{"compound": "Fe2Ni2Pd2Pt", "space_group": "#12", "method": "r2SCAN meta-GGA", "Fe magnetic moment [Bohr magnetons]": 3.31, "Ni magnetic moment [Bohr magnetons]": 0.85, "Pd magnetic moment [Bohr magnetons]": 0.31, "Pt magnetic moment [Bohr magnetons]": 0.39}
{"compound": "Y3Ag4Ge2Si2", "space_group": "#71", "method": "r2SCAN meta-GGA", "Im ε_inter at ħω = 3 eV": 18, "Im ε_inter at ħω = 5 eV": 7.4}